Simulation summary

We ran PBEsol, at 300 K with vibrations on delta′-LiAl3 (Pm-3m) and found that its V(300 K) from PBEsol including phonons is 16.35 Å³ per atom.